According to r²SCAN ΔSCF on r²SCAN+rVV10 geometries, a surface Co atom (bonded to 7 Si, and to Si of the adsorbate; 0.4 Å below the adsorbate-free surface's top heavy atom) beside reacted Si2Cl6 (split into Cl5Si2 (on Co) and Cl (on Co and Si)) on pristine CoSi2(111) terminated by a complete Si–Co–Si triple layer (coverage 0.91 per nm²) (remark: its lab check passed, but had no case like this; other products may be lower) has a Co 2p3/2 binding energy shift relative to the substrate peak of 0.15 eV, an initial-state component of the Co 2p3/2 binding energy shift with respect to the substrate line of 0.27 eV and a final-state term of ΔEB(Co 2p3/2) relative to the substrate peak of -0.12 eV.
At the PBEsol ΔSCF on r²SCAN+rVV10 geometries level, a surface Co atom (bonded to 9 Co, and to C of the adsorbate; 0.1 Å above the adsorbate-free surface's top heavy atom; one of 2 alike) beside reacted AlEt3 (split into C4H10Al (on Co) and C2H5 (on Co)) on bare Co(0001) surface (coverage 1.19 per nm²) (remark: its lab check passed, but had no case like this; other products may be lower; about the mean of a spin-split line) shows a Co 2p3/2 binding energy shift relative to the substrate peak of -0.13 eV.